{"formula": "orthorhombic RuNbO4", "sg": "Cmmm", "case": "neutral V_Ru, 24-atom cell", "xc": "PBE", "mean density of states in a window of roughly ±0.4 eV centred on E_F [states/eV per atom]": 0.582}
{"formula": "hcp Cu", "sg": "P63/mmc", "case": "neutral Cu vacancy, 36-atom cell", "xc": "PBE", "mean density of states in a window of roughly ±0.4 eV centred on E_F [states/eV per atom]": 0.310}
{"formula": "YLuB4C4", "sg": "P4/m", "case": "neutral C interstitial, 40-atom cell", "xc": "r²SCAN+rVV10", "mean density of states in a window of roughly ±0.4 eV centred on E_F [states/eV per atom]": 0.147}
{"formula": "Sn2SeSTe2", "case": "sheet", "xc": "RPBE+D3", "mean density of states in a window of roughly ±0.4 eV centred on E_F [states/eV per atom]": 0.252}
{"formula": "hexagonal HfWN2", "sg": "P-6", "xc": "LAK", "mean density of states in a window of roughly ±0.4 eV centred on E_F [states/eV per atom]": 0.106}
{"formula": "Ti2TaNbRu4", "sg": "R-3m", "case": "neutral Ru-on-Ta antisite, 32-atom cell", "xc": "r²SCAN+rVV10", "mean density of states in a window of roughly ±0.4 eV centred on E_F [states/eV per atom]": 0.722}
{"formula": "tetragonal Mo3MnAl2", "sg": "P4mm", "xc": "PBEsol", "mean density of states in a window of roughly ±0.4 eV centred on E_F [states/eV per atom]": 0.705}
{"formula": "orthorhombic PtCu5", "sg": "Cmmm", "case": "neutral V_Cu (site 2 of 3), 36-atom cell", "xc": "r²SCAN", "mean density of states in a window of roughly ±0.4 eV centred on E_F [states/eV per atom]": 0.332}
{"formula": "trigonal ordered PtSe1.5Te0.5", "sg": "P3m1", "case": "I_Se (site 2 of 3), 3.7% I", "xc": "r²SCAN+D3(BJ)", "mean density of states in a window of roughly ±0.4 eV centred on E_F [states/eV per atom]": 0.325}
{"formula": "cubic YPtCu4", "sg": "F-43m", "xc": "PBE", "mean density of states in a window of roughly ±0.4 eV centred on E_F [states/eV per atom]": 0.484}
{"formula": "orthorhombic MoReS2Te2", "sg": "Imm2", "case": "Cl_S (next to 2 Mo and 1 Re), 1 in 8", "xc": "PBE", "remark": "doubtful", "mean density of states in a window of roughly ±0.4 eV centred on E_F [states/eV per atom]": 0.345}
{"formula": "Mg5In", "sg": "P-62m", "xc": "PBE", "remark": "doubtful", "mean density of states in a window of roughly ±0.4 eV centred on E_F [states/eV per atom]": 0.370}
{"formula": "orthorhombic Co7Cu3", "sg": "Amm2", "case": "Ni_Co (site 6 of 7), 14.3% Ni", "xc": "PBEsol", "mean density of states in a window of roughly ±0.4 eV centred on E_F [states/eV per atom]": 0.933, "spin polarisation of the electronic states near the Fermi level [%]": -56.48, "total magnetization of the cell [Bohr magnetons]": 9.911, "largest on-site spin moment [Bohr magnetons]": 1.652}
{"formula": "orthorhombic TaWMo2S8", "sg": "Pmm2", "case": "neutral Ta_Mo (site 1 of 2), 24-atom cell", "xc": "r²SCAN+rVV10", "mean density of states in a window of roughly ±0.4 eV centred on E_F [states/eV per atom]": 0.285}
{"formula": "B20 rhodium germanide", "case": "As_Ge, 1 in 16", "xc": "PBEsol", "mean density of states in a window of roughly ±0.4 eV centred on E_F [states/eV per atom]": 0.339}
{"formula": "orthorhombic NbMnC", "sg": "Pnc2", "case": "N_C (next to 2 Mn and 4 Nb), 1 in 8", "xc": "PBEsol", "mean density of states in a window of roughly ±0.4 eV centred on E_F [states/eV per atom]": 0.698, "spin polarisation of the electronic states near the Fermi level [%]": 17.09, "total magnetization of the cell [Bohr magnetons]": 11.89, "largest on-site spin moment [Bohr magnetons]": 1.752}
{"formula": "ScSbSeTe2", "sg": "R3m", "xc": "r²SCAN+rVV10", "mean density of states in a window of roughly ±0.4 eV centred on E_F [states/eV per atom]": 0.034}
{"formula": "HfZrN2", "sg": "Pm", "case": "C substituting for N (site 2 of 6), 8.33% C", "xc": "PBEsol", "mean density of states in a window of roughly ±0.4 eV centred on E_F [states/eV per atom]": 0.295}
{"formula": "TiMn2 Laves phase", "case": "Hf_Ti, 25% Hf", "xc": "PBE", "mean density of states in a window of roughly ±0.4 eV centred on E_F [states/eV per atom]": 1.347}
{"formula": "HfZrC", "sg": "Pmn21", "xc": "r²SCAN+D3(BJ)", "mean density of states in a window of roughly ±0.4 eV centred on E_F [states/eV per atom]": 0.572}
{"formula": "211 MAX phase Nb2AlC", "case": "Cd_Al, under -0.75% of biaxial strain in the (0001) plane (on the ordered crystal's own axes), 1 in 8", "xc": "LDA", "mean density of states in a window of roughly ±0.4 eV centred on E_F [states/eV per atom]": 0.388}
{"formula": "orthorhombic HfTa2NbC4", "sg": "Cmmm", "case": "Zr_Ta, 25% Zr", "xc": "LDA+SOC", "mean density of states in a window of roughly ±0.4 eV centred on E_F [states/eV per atom]": 0.308}
{"formula": "rhombohedral Ti2CN", "sg": "R-3m", "case": "neutral H_i, 28-atom cell", "xc": "PBEsol", "mean density of states in a window of roughly ±0.4 eV centred on E_F [states/eV per atom]": 0.309}
{"formula": "trigonal Zr6C5N", "sg": "P-3m1", "case": "neutral V_Zr (site 1 of 3), 36-atom cell", "xc": "LAK", "mean density of states in a window of roughly ±0.4 eV centred on E_F [states/eV per atom]": 0.175}